Calculated properties

| Crystal | Space group | Case | Functional | Remark | Substitution energy E_sub [eV] |
|---|---|---|---|---|---|
| SrSnO₃ | Imma | rhenium at the strontium position (Re_Sr), 1 in 8 | MS-B86bl | doubtful: it includes the strain energy of another functional's geometry | 9.31 |
| kesterite Cu₂ZnGeS₄ | - | hafnium at the copper position (Hf_Cu) (site 1 of 2), 1 in 10 | AM05 | doubtful: it includes the strain energy of another functional's geometry | -0.08 |
| CsRb₂Au₃As₂ | R-3m | zinc at the gold position (Zn_Au), 1 in 12 | r2SCAN+SOC | doubtful: it includes the strain energy of another functional's geometry | 0.81 |
| Sr₃Ga₂Sn₃ | P2₁/m | germanium at the tin position (Ge_Sn) (9-fold site), 1 in 12 | DFT-HSE06 | - | 0.19 |
| Ti₃Ni₂Si₄ | C2/m | iron at the nickel position (Fe_Ni), 1 in 8 | DFT-PBEsol | - | 0.42 |
| Sr₂AgGeSi₂ | Fmmm | gallium at the silicon position (Ga_Si), 1 in 8 | rSCAN | doubtful: it includes the strain energy of another functional's geometry | 0.06 |
| TaB₂ | P-3m1 | aluminum at the tantalum position (Al_Ta), 1 in 18 | MACE-MPA-0 (machine-learned potential) | - | 1.70 |
| MgNiAu₆ | P4/mmm | aluminum at the magnesium position (Al_Mg), 1 in 4 | DFT-HSE06 | - | 0.67 |
| Cr₅Ge₃C | P6₃/mcm | molybdenum at the chromium position (Mo_Cr) (8-fold site), 1 in 20 | DFT-PBEsol | - | 0.35 |
| Sr₃IrN₃ | P6₃/m | carbon at the nitrogen position (C_N), 1 in 12 | TM | doubtful: it includes the strain energy of another functional's geometry | 1.49 |
| Zr₆PtPd | Pm-3 | sodium at the zirconium position (Na_Zr), 1 in 24 | OFR2 | doubtful: it includes the strain energy of another functional's geometry | 2.24 |
| Pt₂B | P6₃/mmc | cadmium at the platinum position (Cd_Pt), 1 in 16 | DFT-PBEsol | - | 0.19 |
| pyrite-type SnO2 | Pa-3 | Pd substituting for Sn, 1 in 8 | SCAN+rVV10 | - | 4.03 |
| MoCuAl4 | I4/mmm | Ge substituting for Al, 1 in 16 | DFT (LDA) | doubtful: it includes the strain energy of another functional's geometry | 0.36 |
| SiO₂ | Cmc2₁ | nitrogen at the oxygen position (N_O) (site 2 of 5), 1 in 16 | DFT (LDA) | doubtful: it includes the strain energy of another functional's geometry | 5.57 |
| MgSn₄Te₅ | C2/m | bismuth at the tin position (Bi_Sn) (site 2 of 2), 1 in 12 | DFT-HSE06 | doubtful: it includes the strain energy of another functional's geometry | 0.75 |